compound	symmetry	method	ρ0λ [10⁻¹⁶ Ω m²]	(ρλ)_min (best transport axis) [10⁻¹⁶ Ω m²]	ρλ along the worst axis [10⁻¹⁶ Ω m²]	current spin polarisation (positive for majority spin) [%]
Sc2SnSb	Cmcm, orthorhombic	DFT-r2SCAN	32.6	18.0	63.0	0.00